First-principles data

At the PBE level, wurtzite SiC (under biaxial strain of +1% in the (0001) plane) shows a relative change in the (0001) interplanar spacing of -0.180 %.

According to PBE, ordered In0.6Al0.4As0.4Sb0.6 (R3m, no. 160) (under biaxial strain of +2% in the (0001) plane) has a relative change in the (0001) interplanar spacing of -1.064 %.

At the PBE level, β-Si3N4 (P63/m, no. 176) (under biaxial strain of -1.5% in the (0001) plane) shows a relative change in the (0001) interplanar spacing of 0.663 %.

At the PBE+D3(BJ) level, InBi3Te3 (R3m) (+2% biaxial strain in the (0001) plane) shows a relative change in the (0001) interplanar spacing of -2.453 %.